According to Tersoff (force field), 19H-SiC [P3m1, #156] (biaxial ε_∥ = +2.25%, (11-20) plane) (remark: doubtful: the cell isn't fully relaxed) has a strain energy per atom of 16.89 meV per atom and a mean in-plane stress σ_∥ (positive = tensile) of 11.83 GPa.

At the PBE level, PbVO2S [P4/mmm, #123] (9 GPa) shows a magnetization M of 0.2 μB per atom.

At the PBE level, ordered Hf0.5Zr0.5O2 [P21/m, #11] (sheared by +2.25% between the [001] and [010] axes) shows a mean NN distance of 2.066 Å, a min. Zr–1NN distance of 2.076 Å and a distance from Zr to its farthest first-shell neighbor of 2.084 Å.

According to PBE, LiMg2 [P63/mmc, #194] (uniaxial strain ε = +1% along [0001]) has a strain energy per atom of 0.281 meV per atom and an axial stress under uniaxial loading (tensile positive) of 0.630 GPa.

According to PBE, CsCl-type AgLi has a density of states within about 0.2 eV of the Fermi energy of 0.296 states/eV per atom, a mean Fermi speed of 10.11 10⁵ m/s, a G_H of 12.64 GPa, a Young's modulus (Voigt–Reuss–Hill average) of 34.52 GPa, an elastic stiffness coefficient c11 of 46.41 GPa and an elastic stiffness coefficient c12 of 40.91 GPa.

According to PBE0, ZrO2 [P42/nmc, #137] has a calculated band gap of 6.4 eV. As measured, it has a band gap of 5.8 eV (tetragonal).

At the PET-OMat-S (machine-learned potential) level, Zr3Sn3N8 [R-3m] shows an elastic stiffness coefficient c44 of 74.87 GPa, a ν_VRH of 0.291, a longitudinal sound velocity v_l (polycrystalline) of 6.660 km/s, a transverse elastic wave velocity in the polycrystal of 3.615 km/s and a θ_D^el of 500.6 K.

According to MACE-MPA-0 (machine-learned potential), MnFeTi2O6 [R3, #146] (remark: not the ground state) has a bulk modulus of 140 GPa.

According to r2SCAN, an atomically thin sheet of SnGeS2Se2 (remark: doubtful) has an ionisation energy of 6.5 eV.

At the MACE-MPA-0 (machine-learned potential) level, AlGaO3 [R3c, #161] (biaxial ε_∥ = +2%, (11-20) plane) shows a volume of 10 Å³/atom.

At the PBEsol level, an atomically thin sheet of CuO (uniaxial strain of +2.4% in the sheet plane, transverse to the shortest primitive vector) shows a density of states within about 0.2 eV of the Fermi energy of 0.445 states/eV per atom and a uniaxial stress as force per unit width (positive for tension) of 1.813 N/m.

According to PBEsol, Ru2CoCu [Pmmm, #47] (biaxial ε_∥ = +3%, (001) plane) (remark: doubtful) has a distance from Co to its farthest first-shell neighbor of 2.642 Å and a strain component in the direction normal to (001) of -3.011 %.

According to r2SCAN, Pt3PdSi4 [Pm, #6] (sheared by +2.4% between the [001] and [100] axes) has a density of states within about 0.2 eV of the Fermi energy of 0.219 states/eV per atom.

According to r2SCAN, CoTi [Pm-3m, #221] has a volume of 13 Å³/atom.

At the r2SCAN level, CrF2 [P21/c, #14] (uniaxial [100] strain of +2.25%, laterally clamped) shows a CBM effective mass of 2.56 m₀.

According to r2SCAN, ZrSe2 [Fm-3m, #225] (remark: doubtful) has a density of states within about 0.2 eV of the Fermi energy of 0.260 states/eV per atom.

According to PBEsol, Heusler MnNi2Ge [Fm-3m] (at 7.5 GPa) has a magnetization M of 0.9 μB per atom.

At the WC level, NaMoO2 [R-3m, #166] (biaxial ε_∥ = +2.4%, (0001) plane) shows a density of states within about 0.2 eV of the Fermi energy of 0.304 states/eV per atom and a mean Fermi speed of 5.985 10⁵ m/s.

At the r2SCAN level, In2GaAlN4 [Pm, #6] (uniaxial strain ε = +2% along [010]) shows a reciprocal of the direction-averaged inverse hole effective mass of 0.379 m₀, a strain energy per atom of 3.271 meV per atom and an axial stress under uniaxial loading (tensile positive) of 4.019 GPa.

At the PBEsol level, Sc3YB2N6 [Cm, #8] (biaxial ε_∥ = -3%, (100) plane) shows a strain energy per atom of 16.59 meV per atom and a mean in-plane stress σ_∥ (positive = tensile) of -6.211 GPa.

According to PET-OMat-S (machine-learned potential), Cs2Sn2Cl3Br3 [Pmmm, #47] has a lowest Γ-point phonon frequency excluding acoustic modes (imaginary reported as negative) of -98.75 1/cm.

At the GW (G0W0 from PBE) level, SrMg2As2 [P-3m1, #164] shows a calculated direct band gap of 2.146 eV.

According to PET-OMat-S (machine-learned potential), WAl2 [I4/mmm, #139] has a volume of 15 Å³/atom.

According to HSE06, WZ GaAs has a calculated direct band gap of 1.282 eV. In the lab, GaAs (F-43m) shows a band gap of 1.4 eV (300 K).